Task: estimate the rev-vdW-DF2 result for SiBr3N(CH3)2* dissociation into SiBr2N(CH3)2* and Br* on the Si-terminated C49-TiSi2(021) surface (a < c < b) (remark: not checked against measurements).
Answer: energy change of the surface reaction, each species adsorbed on its own -1.31 eV

Q: What does r2SCAN-D4//PBE0-D3(BJ) give for the gas-phase reaction Rh(hfac)(CO)2 → Rh(CO)2 + hfac (hfac: hexafluoroacetylacetonate) (remark: not checked against measurements)?
A: The molar reaction enthalpy at 298 K is 435.8 kJ mol⁻¹.

Task: estimate the r2SCAN result for an H atom (neighbours Zn at 1.70 Å (which has 3 O), In at 2.03 Å (5 O); nearest O at 2.49 and 2.59 Å; H at 1.84 Å) at an O vacancy holding two H (charge +1; as two H on metals; the missing O was bonded to 2 In and 2 Zn; nearest metals Zn at 1.8 Å, Zn at 2.4 Å, In at 2.5 Å, In at 2.6 Å and Zn at 2.7 Å) in amorphous indium zinc oxide with an atomic In:Zn ratio of 1:3 (remark: a learned potential made the glass; the structure isn't a minimum in HSE06; this form is never the stable one in HSE06).
Answer: ¹H isotropic hyperfine parameter a 521 MHz, smallest-magnitude principal value of the ¹H hyperfine tensor 518 MHz, ¹H hyperfine coupling tensor principal component (intermediate in magnitude) 522 MHz and largest-magnitude principal value of the ¹H hyperfine tensor 524 MHz

Task: estimate the r2SCAN result for the Mo/Ti2ON/Mo trilayer of bcc Mo(110) and approximately 10 Å of Ti2ON quenched from the melt (lowest-energy structure of 3 small-cell samples, stack written from bottom to top, close-packed directions parallel) (remark: a learned potential made the glass).
Answer: mean net Bader charge on interlayer Ti 1.58 e, mean net Bader charge on interlayer O -1.36 e and mean net Bader charge on interlayer N -1.76 e

Q: What does HSE06 ΔSCF on r2SCAN+rVV10 geometries give for a surface Zn atom (bonded to 3 O, and to Cl of the adsorbate; 1.3 Å below the adsorbate-free surface's top heavy atom; one of 2 alike) beside the adsorbed product of the step O-H* + HfCl4 → O-HfCl3* + HCl on hydroxyl-terminated wurtzite ZnO(0001) with bridging OH at a surface density of 5.6 nm⁻² (at a coverage of 0.92/nm²) (remark: its lab check passed, but had no case like this; the slab has an unscreened polarization field; the slab's own field lowers the top's lines by roughly 0.2 eV against the substrate's; the product may have lower forms)?
A: The Zn 2p3/2 binding energy shift relative to the substrate peak is 0.35 eV.

Q: What does transition-state theory on r2SCAN+rVV10 (no better than guessing on published processes) give for the initial uptake of bis(ethylcyclopentadienyl)ruthenium after the inhibitor hexamethyldisilazane (100 Pa; a full layer wherever it stays) on bare Ru(0001) versus methylated amorphous SiO2 (SiOCH model) with 2.8 Si-CH3 per nm² and 1.4 OH per nm² (partial pressure of the precursor: 10 Pa) (remark: this method missed its lab check on sticking probabilities; first steps on ideal surfaces, not a film's selectivity; one patch of a glass that a learned potential made; the slab may have a lower form; this approach missed its lab check on selectivity; uptake on Ru(0001) is rough)?
A: The log10 of the relative uptake rate on Ru(0001) versus SiOCH at 150 °C is 24.9, the log10 of the relative uptake rate on Ru(0001) versus SiOCH at 250 °C is 19.0 and the log10 of the relative uptake rate on Ru(0001) versus SiOCH at 350 °C is 15.1.

Task: estimate the r2SCAN+rVV10 result for Mo_2 on β-Si3N4(10-10) (4.5 NH2 nm⁻² and 4.5 NH nm⁻²) (before reaction with the surface) (remark: this method missed its lab check; may include a change of the surface itself; the flat form isn't level).
Answer: energy of the heaped or upright form less the flat-lying form -0.08 eV

Q: What does r2SCAN ΔSCF on r2SCAN+rVV10 geometries give for a surface Zn atom (bonded to 4 O; 1.8 Å below the adsorbate-free surface's top heavy atom) beside reacted AlMe2Cl (split into CH3AlCl (on O) and CH3 (on O)) on bare amorphous InGaZnO4 (coverage 0.86 per nm²) (remark: its lab check passed, but had no case like this; one small patch, and a learned potential made the glass; its calibration, in a metal, may not carry over; other products may be lower)?
A: The EB(Zn 2p3/2) (adsorbate-free surface E_vac = 0, calibrated to one experimental line) is 1027.31 eV.